{"formula": "HfZrRh2P2", "sg": "R3m", "xc": "HSEsol", "calculated E_g (direct) [eV]": 2.004}